Simulation summary

At the DD-PBE0 on HSE06 geometries level, Au at the Sn position (AuSn) in rutile stannic oxide [P4₂/mnm, #136] (charge 0, spin 1/2, about C2h symmetry, nucleus: Sn with 6 O at 2.01 to 2.07 Å, 3.22 Å from the atom with the most spin, mean of 2 alike) (remark: the isotropic part lacks core polarization) shows an isotropic ¹¹⁹Sn hyperfine coupling a of 140 MHz and an axial ¹¹⁹Sn hyperfine coupling b (A∥ = a + 2b) of -6.23 MHz.